r²SCAN+rVV10 run on K2Sr8O9 (R-3m) finished: cell volume per atom = 18.1 Å³ per atom
r²SCANh run on Lu2MgO4 (Fd-3m, #227) finished: E_f = -3.49 eV per atom
a test of r²SCAN+U+rVV10's magnetic order (no splitting calculated) run on Mn2O3(OH) (P21) finished: HSE06-calculated average altermagnetic (AM) splitting of opposite-spin bands = 0.000 eV
r²SCAN+rVV10 run on Li2CoI2Cl2 (Cmmm) finished: cell volume per atom = 23.6 Å³ per atom